Computed values

When V_Mg^× in AlAu2Y3Mg3 (P-62m) (27-site supercell, all Δμ = 0 relative to the elemental phases) is calculated with r2SCAN (remark: doubtful), the defect formation energy is 0.5 eV.
We ran OFR2 on a neutral Nb-on-Pt antisite (next to 3 Nb and 9 Pt) in NbPt7 (C2/m) (32-atom cell, Pt-rich) (remark: doubtful: it includes the strain energy of another functional's geometry) and found that its defect formation energy is 2.2 eV.